Q: What does hybrid DFT (HSE06) give for V_O–F complex near the a-HfO2/a-InGaZn4O7 interface (6.7 Å into the amorphous InGaZn4O7 from interface 1) (remark: one site in one model; shallow levels aren't counted)?
A: The stable charge state across the a-InGaZn4O7 band gap is 1 e.

Task: estimate the DFT (r2SCAN) result for H_i point defect near the interface of a-Al2O3 on a-InGaZn4O7 (3.9 Å into the amorphous InGaZn4O7 from interface 2, bonded to 1 O at charge +1, bonded to 1 In + 1 Zn at charge -1) (remark: one site in one model; shallow levels aren't counted; includes a wider rearrangement of the stack; its depth differs with its charge).
Answer: stable charge state across the a-InGaZn4O7 band gap 1 e